[r²SCAN+rVV10] Cu5Mg9BeAl5Te20 [I-4]: atomic volume = 29.5 Å3/atom
[r2SCAN meta-GGA] Tl2TiO3 [Pnma], (101) surface: ionization potential (IP) = 4.74 eV
[r2SCAN meta-GGA] Mn2FeRh4Sn [Pmmn], (001) surface: work function Φ = 4.48 eV
[r2SCAN meta-GGA] Ga2ZrO5 [Cmcm]: modulus of rigidity = 63 GPa, elastic modulus = 167 GPa
[r2SCAN meta-GGA] LiZn2BS4 [Pmc21]: electron band mass = 0.52 mₑ
[r2SCAN meta-GGA] zirconium oxide [Pbcn]: Wulff-shape surface energy Σγ_hkl A_hkl/ΣA_hkl = 1.39 J m⁻², equilibrium morphology flatness = 1.06, elongation of the equilibrium crystal habit = 1.04, sphericity of the Wulff shape = 0.96, energy of formation for a particle 5 nanometres in size = -3.565 eV per atom; vs experiment: ZrO2 (monoclinic, P21/c): mean surface energy 3.4 J/m² (surface enthalpy, anhydrous surface, averaged over facets, calorimetry on nanoparticles)
[r2SCAN meta-GGA] Sr3VO5 [P4/ncc]: formation energy from the elements = -2.99 eV per atom
[DFT (PBEsol)] Ba3Fe2TeO9 [P63/mmc]: modulus of rigidity = 68 GPa, elastic modulus = 173 GPa